TaNb3Cr4B8 (Cm) by MACE-MPA-0 (machine-learned potential) => mean atomic volume 10.0 Å3/atom
YPt2Pd3 (C2/m), Ir atom occupying a Pt lattice site (IrPt) (next to 6 Pd and 6 Pt), 1 out of 12 by SG4 => near-Fermi-level density of states (DOS, window half-width ≈ 0.4 eV) 0.867 states/eV per atom
SrCaSn2O6 (Pmn21), F atom occupying an O lattice site (FO) (site 4 of 4), 1 out of 24 by GGA-PBEsol (remark: doubtful: the cell isn't fully relaxed) => substitution energy E_sub -0.09 eV
Hf4SbAsP2 (P-6m2), (11-20) surface plane, slab thickness = 9.3 Å by r2SCAN+SOC (remark: doubtful: it includes the strain energy of another functional's geometry) => specific surface energy 1.71 J m-2